Simulation summary

hexagonal Mn3Sn [P63/mmc, no. 194], Li dopant on a Sn site, site fraction 1/6 / HSE (remark: doubtful: the cell may not be fully relaxed) / density of states within about 0.4 eV of the Fermi level: 0.488 states/eV per atom / spin polarisation near the Fermi level: -54.28 % / net spin moment of the cell: 71.94 μB / largest spin moment on one atom: 4.106 μB
Cd2SeTe [P4/nmm], (100) surface, 6.2 Å film / vdW-DF3-opt2 (remark: doubtful) / density of states within about 0.2 eV of the Fermi level: 0.397 states/eV per atom
intermetallic La3Ru2Cu4 [C2/m, no. 12], (001) face, 8.0 Å thick film / optB88-vdW / density of states within about 0.2 eV of the Fermi level: 0.510 states/eV per atom
Ca3Ag2F8 (calcium silver fluoride) [P2/m, no. 10], (100) face, 13.3 Å thick film / DFT-LDA (remark: doubtful: it includes the strain energy of another functional's geometry) / surface energy: 0.37 J/m²
intermetallic Nb4Rh [R-3m, no. 166] / rev-vdW-DF2 / density of states within about 0.2 eV of the Fermi level: 0.865 states/eV per atom
Hf4C2AsS [P-6m2, no. 187], (11-20) face, 6.7 Å thick film / r²SCAN / mean distance to the nearest neighbour: 2.301 Å / distance between the film's outermost nuclei: 5.831 Å / shortest distance between two atoms: 2.174 Å
intermetallic HfAuIn [P-6m2, no. 187], (11-20) face, 7.0 Å thick film / r2SCAN+rVV10 / surface energy: 1.60 J/m²
CdI2-type VBr2 [P-3m1], sheet, 1 layer / HSE06+D3 (remark: not the ground state) / mean distance to the nearest neighbour: 2.649 Å / height between the outermost atoms: 2.934 Å / lattice constant a: 3.820 Å
intermetallic ZrRuRhGa [F-43m, no. 216], (110) face, 4.4 Å thick film / rev-vdW-DF2 / density of states within about 0.2 eV of the Fermi level: 0.692 states/eV per atom
Ti4CrGa3 [I4/mmm], Ta substituting for Ti, 1 in 16 / WC / density of states within about 0.4 eV of the Fermi level: 0.717 states/eV per atom
intermetallic SrNiCu2 [R3m, no. 160], (11-20) face, 4.1 Å thick film / r²SCAN / work function: 3.70 eV
LaRhGeO [P4/nmm, no. 129], (100) face, 4.1 Å thick film / r²SCAN / surface energy: 1.19 J/m²
Ta2VRu5 [Pbam] / r²SCAN / lattice constant a: 5.344 Å / lattice constant b: 10.34 Å / lattice constant c: 4.226 Å / density: 13.06 g/cm³ / mean distance to the nearest neighbour: 2.551 Å / shortest distance between two atoms: 2.480 Å
LaNi4Ge2 (lanthanum nickel germanide) [I4/mcm, no. 140] / HSE (remark: doubtful: it includes the strain energy of another functional's geometry) / energy of formation: -0.49 eV per atom
layered LiRhO2, (11-20) face, 6.1 Å thick film / GGA-PBEsol / surface energy: 2.11 J/m²
HfTi3P2 [I4mm], (100) surface, 3.6 Å film / r²SCAN / surface energy: 2.10 J/m²
intermetallic BaGa3 [P63/mmc, no. 194], (10-11) face, 7.3 Å thick film / r²SCAN / surface energy: 0.57 J/m²
WVO4 (tungsten vanadium oxide) [P-421m, no. 113] / GGA-PBEsol / lowest optical phonon at the zone centre (negative if imaginary): 145.0 cm⁻¹
Mg4In3 [P63/m] / GGA-PBEsol / energy of formation: -0.08 eV per atom
BaZn2Sb2 (barium zinc antimonide) [P-3m1, no. 164], (11-20) face, 9.1 Å thick film / MGGAC / calculated band gap: 1.21 eV
Sr3Zn6Ga3Pb2Ge [Fmm2, no. 42] / DFT-LDA (remark: doubtful: it includes the strain energy of another functional's geometry) / energy of formation: -0.31 eV per atom
intermetallic ZrAu2Ga [Fm-3m, no. 225], (110) face, 4.6 Å thick film / GGA-PBEsol / work function: 4.41 eV
intermetallic RhCo2Ni2Al5 [P4/mmm, no. 123] / MACE-MPA-0 (machine-learned potential) / energy of formation: -0.71 eV per atom
intermetallic Au2In2Bi [Cmc21, no. 36] / GGA-PBEsol / elastic Debye temperature: 129.9 K